{"formula": "antiparallel-stacked SnS2 bilayer (interlayer sliding, AbC AcB → AbC BaC)", "case": "at 2 GPa vertical pressure, sites listed from the bottom up, capitals for anions", "xc": "optB86b-vdW", "remark": "not checked against measurements; this method probably binds layers somewhat too strongly", "sliding barrier [meV per unit cell]": 38.61, "sliding barrier per area [meV/Å²]": 3.311}